Calculations on a surface Zn atom (bonded to 3 O, and to O of the adsorbate; 1.6 Å below the adsorbate-free surface's top heavy atom) beside intact adsorbed MeOH on bare a-InGaZnO4 (adsorption density 0.86 nm⁻²) with PBEsol ΔSCF on r2SCAN+rVV10 geometries (remark: its lab check passed, but had no case like this; one small patch, and a learned potential made the glass) yield a Zn 2p3/2 relative binding energy (substrate line set to zero) of 0.35 eV. Calculations on a surface Zn atom (bonded to 3 O, and to C of the adsorbate; 1.0 Å below the adsorbate-free surface's top heavy atom) beside reacted InMe3 (split into C2H6In (on O) and CH3 (on Zn)) on hydroxyl-terminated wurtzite ZnO(0001) with bridging OH at a surface density of 5.6 nm⁻² (adsorption density 0.92 nm⁻²) with r2SCAN ΔSCF on r2SCAN+rVV10 geometries (remark: its lab check passed, but had no case like this; the slab has an unscreened polarization field; the slab's own field lowers the top's lines by roughly 0.2 eV against the substrate's; other products may be lower) yield a Zn 2p3/2 relative binding energy (substrate line set to zero) of -0.07 eV and an initial-state component of the Zn 2p3/2 binding energy shift with respect to the substrate line of 0.17 eV.